Calculated properties

Formula, Case, Theory, Remark, Relative enthalpy at 298 K (vs. separated reactants) [kJ mol⁻¹]
product complex of the gas-phase ligand exchange Sn(N(CH3)2)4 + BH3 → SnH(N(CH3)2)3 + BH2N(CH3)2, singlet, ωB97M-V//ωB97X-D3(BJ), not checked against measurements, -241.7